Simulation summary

At the GGA-PBEsol level, the band of the Ir-H stretch of IrH bonded to 9 Ir (one mode per cell) at the reacting site after the step OH* → O* + H* (earlier: OH is adsorbed alone) on bare Ir(111) (1.0 nm² cell) (remark: not checked against measurements; the product may have lower forms) shows an infrared intensity (per cell, field normal to the surface) of 0.0 km/mol.

According to rev-vdW-DF2, the band of the Si-O stretch of OH bonded to Si (mixed with the bend of OH bonded to Si; motion of the slab's own bonds; the lower in wavenumber of 2 such; one mode per cell) at the reacting site before the step O-Hf(C5H5)2Cl* + H2O → O-Hf(C5H5)2(OH)* + HCl (earlier: HfCp2Cl2 binds at O-H and loses Cl as HCl) on α-cristobalite SiO<sub>2</sub>(101) surface with 4.9 single silanol groups per nm² (A<sub>cell</sub> = 1.6 nm²) has a mean length of the stretching bonds of 1.641 Å.

At the r²SCAN level, diffusion of the O interstitial or interstitialcy along the (10-11) twin boundary in WC-type TaN (remark: not checked against measurements) shows a segregation energy from the same defect in bulk TaN (negative if bound) of -3.23 eV.

According to RPBE//rev-vdW-DF2, the reaction TaH3Cp2(g) + 2 SiH4(g) → TaSi2(s) + 2 CpH(g) + 9/2 H2(g) (remark: this method missed its lab check, putting depositions too far uphill) has an electronic reaction energy of -0.67 eV, a reaction free energy with each gas at 1 bar (200 °C) of -2.81 eV, a reaction free energy with each gas at 1 bar (300 °C) of -3.24 eV and a reaction free energy with each gas at 1 bar (400 °C) of -3.67 eV.

At the PBEsol ΔSCF on r2SCAN+rVV10 geometries level, a C atom (bonded to 3 H and Al; one of 3 alike) of intact adsorbed AlMe3 on (10-10)-oriented AlN whose outermost Al atoms each carry one OH and whose outermost N atoms each carry one H (surface coverage 1.08 nm⁻²) (remark: not checked against measurements; the surface is metastable, as it has a lower form) shows a core-level C 1s binding-energy shift (relative to C bonded to 3 H and Al in gaseous AlMe3) of -2.03 eV.

At the HSE level, the vacancy–Sc complex (Va<sub>N</sub>–Sc<sub>Ga</sub>) in α-GaN (charge +2, spin 1/2, about Cs symmetry, nucleus: Ga with 4 N at 1.92 to 1.98 Å, 6.35 Å from the atom with the most spin, mean of 2 alike) (remark: rough, as it's sensitive to the k-mesh; the isotropic part lacks core polarization) shows a principal ⁶⁹Ga hyperfine value (smallest in size) of 18.0 MHz, a principal ⁶⁹Ga hyperfine value (middle in size) of 18.4 MHz and a principal ⁶⁹Ga hyperfine value (largest in size) of 22.4 MHz.

According to ωB97M-V/SMD//B3LYP-D4, the intermediate in the aqueous cleavage of the Si-F bond of Si(SiH3)3-F (a cluster model of silicon after a halogen's etch) by water (6 further explicit waters, in pure water, associative path; at this point: adduct) has a Si-F Wiberg bond order (bond to the leaving group) of 0.37, an intrinsic atomic orbital charge on the central Si of 0.58 e, an intrinsic atomic orbital charge on the leaving F of -0.68 e and a Si-O Wiberg bond order (new bond) of 0.42.

According to transition-state theory with Eckart tunneling on PBE0-D3(BJ)//ωB97X-D3(BJ), the protolytic elimination of H<sub>2</sub> from SiH<sub>2</sub>Cl<sub>2</sub> + CH<sub>3</sub>SH to form SiHCl<sub>2</sub>SCH<sub>3</sub> in the gas phase (remark: the same calculation in ωB97M-V missed its lab check on rates) has a log10 of the rate constant in cm³ molecule⁻¹ s⁻¹ (100 °C, high-pressure limit) of -35.2, a log10 of the rate constant in cm³ molecule⁻¹ s⁻¹ (200 °C, high-pressure limit) of -30.9, a log10 of the rate constant in cm³ molecule⁻¹ s⁻¹ (300 °C, high-pressure limit) of -28.0 and a log10 of the rate constant in cm³ molecule⁻¹ s⁻¹ (400 °C, high-pressure limit) of -26.0.

According to HSE06+D3(BJ)//r2SCAN+rVV10, a single Mn adatom on monolayer 1T-HfSe2 (remark: the same calculation in r2SCAN+rVV10 missed its lab check on metal adatoms; the program warned about an electronic state; may depend on the cell and k-mesh) has an adsorption energy from the free atom (negative if bound) of -1.817 eV.

At the LAK on r2SCAN geometries level, an O atom (bonded to 3 Ga; 2.24 Å from the defect) at an O vacancy holding one H (charge +1; as H on metal; the missing O was bonded to 1 In and 2 Ga; nearest metals Ga at 1.6 Å, In at 2.5 Å, Ga at 2.8 Å, Ga at 2.8 Å and In at 3.2 Å) in non-crystalline In–Ga–Zn oxide with [In]:[Ga]:[Zn] = 2:3:1 (remark: such values missed their lab check; a learned potential made the glass; includes a lasting rearrangement of the glass) shows a quadrupole coupling C_Q of ¹⁷O of 4.89 MHz.

At the RPBE level, migration of Cl along a Σ3 [1-10](111) symmetric tilt grain boundary in fcc-Rh (remark: the same calculation in r2SCAN missed its lab check) shows an activation energy including any defect formation (along [1-10]) of 2.11 eV, an activation energy including any defect formation (along [11-2]) of 2.11 eV, an activation energy in the easiest direction minus the bulk's of -0.48 eV and an activation energy in the easiest direction minus the bulk's, plus the segregation energy of -0.57 eV.

At the harmonic transition-state theory on rev-vdW-DF2 level, the elementary reaction SiH<sub>3</sub>Cl* → SiH<sub>2</sub>Cl* + H* on the Si-terminated (111) surface of C54-phase TiSi<sub>2</sub> at a preadsorbed Br coverage of 8.8 nm⁻² (lateral cell area: 1.36 nm²) (remark: this method missed its lab check on clean surfaces' barriers; the layer has a lower arrangement that the search missed; the barrier may be too high, as the path starts above the reactants' lowest state; the surface itself rearranges; counts from the reactant's rearranged layer; the top may be too high, as its layer is in a higher form than the reactant's; the search may have missed a lower arrangement of the layer; may include a further rebuilding of the surface; the layer is metastable) shows a log10 of the reaction probability per collision from the gas (300 °C, if the layer doesn't block it) of -16.9.

At the r2SCAN+rVV10 level, Ce-doped polar orthorhombic ZrO<sub>2</sub> (Pca2₁) with Ce on 12.5% of cation sites (epitaxially strained to the (001) plane of the polar phase at +2% biaxial strain, in its own lowest-energy orientation, single Zr<sub>28</sub>Ce<sub>4</sub>O<sub>64</sub> SQS) shows an effective coordination number of Ce of 6.7, a mean bond length of Ce of 2.285 Å, an effective coordination number of Zr of 6.5, a mean bond length of Zr of 2.155 Å, an effective coordination number of O of 3.3 and a mean bond length of O of 2.167 Å.

At the one-shot HSE06 on r2SCAN+rVV10 orbitals and geometries level, a Pca2_1 ZrO<sub>2</sub> (100) slab in vacuum (6 cation layers) (top and bottom surfaces each with 3 adsorbed H<sub>2</sub>O per 26 Å² cell, polar direction c) (remark: the same calculation in r2SCAN+rVV10 missed its lab check; the bare film is only metastable) shows an energy change from the bare film (per H2O taken up, negative if favorable) of -0.894 eV.

At the DD-PBE0 on HSE06 geometries level, the O–Ti complex (O<sub>i</sub>–Ti<sub>In</sub>) in c-In<sub>2</sub>O<sub>3</sub> (charge +2, spin 1/2, on the In site with 6 O at a mean 2.19 Å, about C1 symmetry, nucleus: In with 6 O at 2.10 to 2.31 Å, 4.52 Å from the atom with the most spin) (remark: the isotropic part lacks core polarization) shows an isotropic ¹¹⁵In hyperfine coupling a of -11.1 MHz and an axial ¹¹⁵In hyperfine coupling b (A∥ = a + 2b) of -0.12 MHz.

At the PBEsol on rescaled r2SCAN geometries level, He at an interstitial site (He<sub>i</sub>) in RhAl in Pm-3m, No. 221 (competing low-energy geometry, He–Al coordination number 1, d(He–nearest ideal Al site) = 1.05 Å) (remark: not checked against measurements) shows a relative energy (above r2SCAN's most stable site, which has He next to 1 Al and 1 Rh; without zero-point energy) of 0.03 eV.

According to r²SCAN, Zn diffusion along the (11-24)[1-100] symmetric tilt grain boundary in hcp Ru (remark: this method missed its lab check) has an activation energy including any defect formation (along [1-100]) of 2.96 eV, an activation energy including any defect formation (along [22-4-3]) of 2.64 eV, an activation energy in the easiest direction minus the bulk's of -2.08 eV and an activation energy in the easiest direction minus the bulk's, plus the segregation energy of -2.81 eV.

According to DD-r2SCAN, a vacant Si site (Va<sub>Si</sub>) in Si<sub>2</sub>N<sub>2</sub>O in Cmc2<sub>1</sub>, No. 36 (global-minimum configuration found for each charge state) (remark: not checked against measurements) has a relaxation volume (charge 0) of -10.7 Å³, a slope of the formation energy with tensile biaxial strain in the (001) plane (charge 0) of 362 meV/% and a slope of the formation energy with tensile strain under uniaxial stress along [100] (charge 0) of -1 meV/%.

At the rev-vdW-DF2//r2SCAN+rVV10 level, the reaction Ga* + 3 HCl(g) + en(g) → Ga vacancy holding 3 H + GaCl3(en)(g) (en = ethylenediamine) at a top Ga atom (originally bonded to 3 O) on pristine β-Ga<sub>2</sub>O<sub>3</sub>(010) (A = 1.37 nm² per surface cell) (remark: not checked against measurements; the surface is metastable, as it has a lower form) shows an overall reaction energy per atom removed of -5.21 eV.

At the TASK level, O-site N near the a-HfO<sub>2</sub>/a-InGa<sub>3</sub>Zn<sub>2</sub>O<sub>8</sub> interface (0.1 Å from interface 1 in a-InGa<sub>3</sub>Zn<sub>2</sub>O<sub>8</sub>, coordinated by 2 Hf and 1 In) (remark: one site in one model; the glass itself may hold the carrier; includes a wider rearrangement of the stack; not converged with the cell's size; the same calculation in HSE06 missed its lab check) shows a transition level above valence band of amorphous InGa3Zn2O8 (+4/+3) of 0.72 eV, a transition level above valence band of amorphous InGa3Zn2O8 (+3/+2) of 2.38 eV and a transition level above valence band of amorphous InGa3Zn2O8 (+2/-1) of 2.25 eV.

At the RPBE on rescaled r2SCAN geometries level, a self-supporting film (orientation (010), thickness 0.37 nm) of Ni<sub>2</sub>Si in Pnma, No. 62 (2-layer slab) (remark: not checked against measurements) shows an excess energy over the bulk crystal (0 K) of 0.636 eV/atom and an excess energy per nominal surface area (0 K) of 1.70 J/m².

According to r²SCAN, an In atom (with a share of the trapped electrons; neighbours O at 2.08, 2.10, 2.17 and 2.27 Å; nearest metal In at 2.77 Å; 3.09 Å from the defect) at interstitial H (charge -1; as a hydroxyl; nearest metals Zn at 2.4 Å, Zn at 2.5 Å, In at 2.7 Å, In at 2.8 Å and In at 3.0 Å) in amorphous In-Zn-O with In:Zn = 2:1 (remark: not checked against measurements; a learned potential made the glass; metals trap two of the electrons, and in HSE06 such forms are almost never as stable as charge +1; includes a lasting rearrangement of the glass; without the cell's charged background, about 0.2 eV higher per unit of positive charge; with the core hole its sign may differ) has an initial-state In 1s binding-energy shift (relative to its element's mean in the defect-free film) of 0.09 eV and an initial-state In 1s binding-energy shift (relative to the same atom without the defect) of 0.66 eV.

At the rev-vdW-DF2 level, the band of the symmetric Si-C stretch of CH3 bonded to Si (mixed with the Si-C stretch of CH3 bonded to Mg and Si; one mode per cell) at the reacting site after the step SiMe3(NMe2) → SiMe3* + NMe2* on bare (100) surface of MgO (A<sub>cell</sub> = 1.4 nm²) (remark: such values missed their lab check in r2SCAN+rVV10; the product may have lower forms) shows a harmonic wavenumber of 619 cm-1.

According to G0W0@ωB97X-D3(BJ)//ωB97X-D3(BJ), gaseous Ir(acac)2 (name: bis(acetylacetonato)iridium) (remark: not checked against measurements) has a binding energy of occupied level 31 (counted from the highest, with levels of like energy grouped) of 23.9 eV, a binding energy of occupied level 32 (counted from the highest, with levels of like energy grouped) of 24.6 eV and a binding energy of occupied level 33 (counted from the highest, with levels of like energy grouped) of 31.6 eV.

At the r2SCAN+rVV10 level, HBr/m-WO<sub>3</sub>(001) (clean surface) (adsorbed without dissociation, 0.92/nm²) (remark: at best metastable, as a reacted form is lower in r2SCAN+rVV10) shows a shortest bond from adsorbate Br to surface W of 2.99 Å, a shortest hydrogen bond (Br-H···O, from the adsorbate's H to the acceptor) of 1.59 Å and a largest change in Br-H bond length on adsorption of 0.066 Å.

At the GGA-PBEsol level, 2 Nb_Mg + 6 Li_Mg in 16-formula-unit rock-salt MgO (lowest arrangement found, stress-free, space group Fmmm, pseudocubic axes a ≤ b ≤ c) (remark: the same calculation in r2SCAN+rVV10 missed its lab check) shows a soft-mode frequency along a of 168 cm-1, a soft-mode frequency along b of 195 cm-1, a soft-mode frequency along c of 195 cm-1, a soft-mode share of the ionic permittivity along a of 0.23, a soft-mode share of the ionic permittivity along b of 0.15 and a soft-mode share of the ionic permittivity along c of 0.15.

According to rev-vdW-DF2, the surface reaction HCOOH_ads → COOH_ads + H_ads on single-crystal Pt(111) (remark: not checked against measurements) has a reaction energy (each species adsorbed separately) of -0.46 eV.

According to HISS, F interstitial in amorphous Ga-Zn-O (Ga:Zn = 2:1) (at a site where it rests at charge -1 as a fluoride ion, with F bonded to Ga at 1.84 Å, Fermi level at the conduction band minimum, against ½F2) (remark: a learned potential made the glass; not checked against measurements; one site in one model) has a formation energy (charge -1) of -3.82 eV.

According to r²SCAN, Co migration by the interstitial mechanism in alpha-Al2O3 in R-3c (path: the lowest for long-range travel along one line, charge +3) (remark: a change of spin could lower the barrier; the supercell may bias an open shell's anisotropy; a doubtful electronic state; not checked against measurements) has a slope of the migration barrier with tensile biaxial strain in the (001) plane of -128 meV/%, a slope of the migration barrier with tensile strain under uniaxial stress along [100] (minimum over orientations) of -61 meV/% and a slope of the migration barrier with tensile strain under uniaxial stress along [100] (maximum over orientations) of -36 meV/%.

At the HSE level, interstitial H near the interface of Si3N4 on Si(111) (4.1 Å into the Si from interface 2, bonded to 2 Si at charge +1, bonded to 1 Si at charge -1) (remark: one site in one model; this method missed its lab check) shows an isotropic Si-29 hyperfine coupling of the atom with the most spin (charge state 0) of -109.9 MHz.

At the rev-vdW-DF2//r2SCAN+rVV10 level, the reaction Zr* + 4 F* + Hdmae(g) → Zr vacancy + ZrF3(dmae)(g) + HF(g) (dmae = 2-dimethylaminoethoxide) at a top Zr atom (originally bonded to 6 F; already out on the surface, 6.4 Å from its lattice site) on fluorinated m-ZrO<sub>2</sub>(-111) with 18.0 F/nm² (restructured surface, 1.33 nm² supercell) (remark: r2SCAN+rVV10 missed its lab check on which materials etch; the surface has many rebuilt forms, and lower ones may exist; the surface is metastable, as it has a lower form) shows an overall reaction energy per atom removed of 1.81 eV.

At the optB88-vdW//PBE0-D3(BJ) level, the gas-phase reaction CF2C(OH)CHC(CF3)OH → CF2C(O)CHC(CF3)OH + H (remark: not checked against measurements) shows a reaction enthalpy at 298 K of 276.3 kJ/mol.